3C-SiC, Ga-for-Si substitution, 1 in 27
functional: r2SCAN+D3(BJ)-ATM
remark: doubtful: the moment doesn't fit the electron count, so bands are partly filled on this k-mesh
M_tot per cell: 0.778 Bohr magnetons
maximum local spin moment: 0.055 Bohr magnetons

trigonal Ga₃SbAs₂ (P3m1), neutral Sb vacancy, 24-atom cell
functional: LDA
remark: doubtful
M_tot per cell: 0.283 Bohr magnetons
maximum local spin moment: 0.063 Bohr magnetons

Al3P2As (P1), Se substituting for As (site 1 of 2), 1 in 4
functional: PBE+D3(BJ)
remark: doubtful
M_tot per cell: 0.281 Bohr magnetons
maximum local spin moment: 0.008 Bohr magnetons

In2SeS (P-6m2), Hg substituting for In (next to 1 In and 3 Se), 6.25% Hg
functional: HSE06+D3(BJ)
remark: doubtful
M_tot per cell: 0.500 Bohr magnetons
maximum local spin moment: 0.046 Bohr magnetons

trigonal ordered MoSe₀.₅Te₁.₅ (P3m1), Br-for-Se substitution, 1 in 4
functional: r2SCAN+D3(BJ)-ATM
remark: doubtful
M_tot per cell: 0.001 Bohr magnetons
maximum local spin moment: 0.000 Bohr magnetons

hexagonal InGa₂N₃ (P6₃mc), neutral In vacancy, 36-atom cell
functional: PBE
M_tot per cell: 2.992 Bohr magnetons
maximum local spin moment: 0.261 Bohr magnetons

rhombohedral NiO (R-3m), neutral O vacancy, 28-atom cell
functional: PW91
M_tot per cell: 0.000 Bohr magnetons
maximum local spin moment: 1.352 Bohr magnetons

monoclinic ScSi₂NbTe₈ (Cm), neutral Si vacancy (next to 1 Nb and 3 Te), 36-atom cell
functional: RPBE
remark: doubtful
M_tot per cell: 0.126 Bohr magnetons
maximum local spin moment: 0.090 Bohr magnetons

SiPBr (Ima2), Te substituting for Br, 1 in 10
functional: PBE+D4
M_tot per cell: 0.999 Bohr magnetons
maximum local spin moment: 0.212 Bohr magnetons

alpha-Si₃N₄ (P31c), S-for-N substitution (site 4 of 4), 1 in 16
functional: LAK
M_tot per cell: 1 Bohr magnetons
maximum local spin moment: 0.087 Bohr magnetons

InGaZnO4 (R3m), Hg substituting for Ga, 1 in 4
functional: PBEsol
remark: doubtful
M_tot per cell: 0.906 Bohr magnetons

wurtzite AlN (P63mc), C substituting for N, under -0.5% of biaxial strain in the (0001) plane, 12.5% C
functional: PBEsol
remark: doubtful
M_tot per cell: 1 Bohr magnetons